Crystal, Space group, Functional, Result
AgPuF5, "C2/c, No. 15", DFT (r2SCAN), ΔE_hull 97 meV atom⁻¹; E_coh 4.54 eV atom⁻¹; ρ 7.39 g/cm³; energy of formation including the spin-orbit interaction -3.058 eV atom⁻¹
Rb2Cu2NiF6, "C2/m, No. 12", r2SCAN+U shifted to the HSE06 gap, long-wavelength index of refraction 1.61; clamped-ion dielectric permittivity ε(∞) 2.60; real part of the complex refractive index at 589 nm 1.64; birefringence in the long-wavelength limit 0.120; double refraction for 589 nm light 0.145; V_d 26
ScPd2Sb, "I4/mmm, No. 139", DFT (r2SCAN), wavelength of the reflectance dip 390 nm; reflectance at the dip 39 %
KNaZrCl6, "P-31c, No. 163", r2SCAN+SOC, spin splitting of the valence band 0.00 meV; valence-band spin-splitting coefficient α 0.00 eV Å; spin-orbit-induced spin splitting in the conduction band 0.00 meV; CB spin-splitting coefficient α 0.00 eV Å
Cu4GeS4, "P2_1/c, No. 14", DFT (r2SCAN), Bader partial charge averaged over Cu sites 0.51 e; Bader partial charge averaged over Ge sites 1.31 e; Bader partial charge averaged over S sites -0.83 e
Sr3Al2HfO8, "P-3m1, No. 164", DFT (r2SCAN), K/μ 1.82; longitudinal sound velocity 6.13 km/s; transverse acoustic velocity 3.45 km/s; average sound velocity 3.84 km/s; characteristic Debye temperature Θ 476 K; κ_min 1.3 W m-1 K-1
Cu2InSi, "P2_1/m, No. 11", DFT (r2SCAN), volume per atom 15.7 Å3/atom
PbSnBr4, "C2/m, No. 12", r2SCAN+rVV10, m_h* along b 0.84 m₀; m* of holes at 11° from the a-axis 0.93 m₀; hole effective mass at 11° from the c* axis 3.3 m₀
TlV2O6, "C2/m, No. 12", DFT (r2SCAN), CIELAB lightness 51; CIELAB red-green coordinate a* -8; b* -3; CIELAB chroma 8
La6Ga11TaO28, "C2, No. 5", DFT (r2SCAN), Ga–O nearest-neighbor distance 1.80 Å; Ta–O nearest-neighbor distance 1.98 Å; La–O nearest-neighbor distance 2.38 Å
CoRh4ZnGa2, P4/mmm, DFT (r2SCAN), ρλ along the worst axis 21.7 ×10⁻¹⁶ Ω m²; transport spin polarisation 48 %
TlMn(BO3)2, "P-1, No. 2", r2SCAN+U, magnetic moment per atom 0.00 μ_B/atom